When FeNi3B4 [Pmm2] is calculated with PBEsol+DMFT, the long-time d-shell moment in the paramagnet (maximum over sites) is 0.773 Bohr magnetons, the instantaneous d-shell moment (maximum over sites) is 1.824 Bohr magnetons and the ratio of the quasiparticle effective mass to the band mass is 1.974.
When H4NiO2F2 [#12] is calculated with PBEsol+DMFT, the long-time d-shell moment in the paramagnet (maximum over sites) is 1.912 Bohr magnetons and the instantaneous d-shell moment (maximum over sites) is 1.933 Bohr magnetons.
When RhCo3Ag3Cu [P-4m2] is calculated with PBEsol+DMFT, the long-time d-shell moment in the paramagnet (maximum over sites) is 1.703 Bohr magnetons and the instantaneous d-shell moment (maximum over sites) is 1.891 Bohr magnetons.
When Ru2Co11NiZn2 [#139] is calculated with PBEsol+DMFT, the long-time d-shell moment in the paramagnet (maximum over sites) is 0.835 Bohr magnetons, the instantaneous d-shell moment (maximum over sites) is 1.579 Bohr magnetons and the ratio of the quasiparticle effective mass to the band mass is 1.991.
We ran PBEsol+DMFT on BiTiF6 [#148] (under uniaxial strain of +1.5% in the [0001] direction) and found that its long-time d-shell moment in the paramagnet (maximum over sites) is 0.982 Bohr magnetons and its instantaneous d-shell moment (maximum over sites) is 1.208 Bohr magnetons.
We ran PBEsol+DMFT on HfPdFeGa [#119] (+1.2% shear, axes [001] and [110]) and found that its long-time d-shell moment in the paramagnet (maximum over sites) is 0.991 Bohr magnetons, its instantaneous d-shell moment (maximum over sites) is 1.895 Bohr magnetons and its ratio of the quasiparticle effective mass to the band mass is 2.470.
When TaVSi6C8 [#6] (under uniaxial strain of +1.5% in the [100] direction) is calculated with PBEsol+DMFT, the long-time d-shell moment in the paramagnet (maximum over sites) is 0.397 Bohr magnetons, the instantaneous d-shell moment (maximum over sites) is 1.734 Bohr magnetons and the ratio of the quasiparticle effective mass to the band mass is 1.196.
We ran PBEsol+DMFT on NaAgMnTe2 [Cm] and found that its long-time d-shell moment in the paramagnet (maximum over sites) is 4.812 Bohr magnetons and its instantaneous d-shell moment (maximum over sites) is 4.832 Bohr magnetons.